DFT results

[vdW-DF2] Fe4BiAs (Imma): density of electronic states g(E) within roughly 0.4 eV on either side of the Fermi level = 0.768 states/eV per atom, spin polarisation near the Fermi level = -23.63 %, largest on-site spin moment = 2.605 Bohr magnetons
[LAK] Ta₂V₂Si₄Sb₃P (I4mm, tetragonal): density of electronic states g(E) within roughly 0.4 eV on either side of the Fermi level = 0.236 states/eV per atom
[r²SCAN] MnGa12 (Im-3): density of electronic states g(E) within roughly 0.4 eV on either side of the Fermi level = 0.378 states/eV per atom, spin polarisation near the Fermi level = -10.31 %, largest on-site spin moment = 3.452 Bohr magnetons
[r²SCAN] La₄PSbBi₂ (P2/m, monoclinic): density of electronic states g(E) within roughly 0.4 eV on either side of the Fermi level = 0.152 states/eV per atom
[vdW-DF3-opt2] InP (P63/mmc): density of electronic states g(E) within roughly 0.4 eV on either side of the Fermi level = 0.392 states/eV per atom
[r2SCAN+D3(BJ)-ATM] Zr₃S₂Se₂Te₂ (C2/m, monoclinic): density of electronic states g(E) within roughly 0.4 eV on either side of the Fermi level = 0.168 states/eV per atom
[r2SCAN+rVV10+SOC] Ta₂NbRu₆Pt₃ (C2/m, monoclinic), at 8 GPa: density of electronic states g(E) within roughly 0.4 eV on either side of the Fermi level = 0.657 states/eV per atom
[HSE] Ba2HfTiRh2P4 (C222): density of electronic states g(E) within roughly 0.4 eV on either side of the Fermi level = 0.317 states/eV per atom, polycrystalline shear modulus in the Voigt-Reuss-Hill approximation = 30.48 GPa, modulus of elasticity (Hill average) = 81.09 GPa, max. Γ phonon freq. (computed cell) = 365.5 1/cm, formation energy referenced to the I-4m2 phases of BaTiRhP₂ and BaHfRhP₂ = 6.906 meV/atom, isotropic Poisson ratio (VRH) = 0.330
[HSE] Pd₄Ag₄AlGa (Cmmm, orthorhombic): density of electronic states g(E) within roughly 0.4 eV on either side of the Fermi level = 0.231 states/eV per atom, max. Γ phonon freq. (computed cell) = 294.7 1/cm, formation energy referenced to the I4/mmm phases of Pd₂Ag₂Al and Pd₂Ag₂Ga = 0.057 meV/atom
[rVV10] ZrSSe (Pmn2₁, orthorhombic), on the lattice of TiSSe: density of electronic states g(E) within roughly 0.4 eV on either side of the Fermi level = 0.180 states/eV per atom
[mBEEF] La₃In₂ (Immm, orthorhombic): density of electronic states g(E) within roughly 0.4 eV on either side of the Fermi level = 0.872 states/eV per atom
[GGA-PBEsol] Ta₁₀VMo (I4/mmm, tetragonal): density of electronic states g(E) within roughly 0.4 eV on either side of the Fermi level = 1.261 states/eV per atom, polycrystalline shear modulus in the Voigt-Reuss-Hill approximation = 68.72 GPa, modulus of elasticity (Hill average) = 185.9 GPa, max. Γ phonon freq. (computed cell) = 223.5 1/cm, formation energy referenced to the P4/mmm phases of Ta₅V and Ta₅Mo = 0.081 meV/atom, isotropic Poisson ratio (VRH) = 0.352
[r²SCAN] Pd₂AgZn (P-1, triclinic): density of electronic states g(E) within roughly 0.4 eV on either side of the Fermi level = 0.402 states/eV per atom, max. Γ phonon freq. (computed cell) = 222.8 1/cm
[r²SCAN] Pd₄Al₇In (P-43m, cubic): density of electronic states g(E) within roughly 0.4 eV on either side of the Fermi level = 0.385 states/eV per atom, max. Γ phonon freq. (computed cell) = 302.1 1/cm, formation energy referenced to the Fm-3m phases of PdAl₂ and PdIn₂ = 24.11 meV/atom
[GGA-PBEsol] HfCoNiGa (Imm2): density of electronic states g(E) within roughly 0.4 eV on either side of the Fermi level = 0.797 states/eV per atom
[TM] Ta2Nb4MoW5 (Cm): density of electronic states g(E) within roughly 0.4 eV on either side of the Fermi level = 0.778 states/eV per atom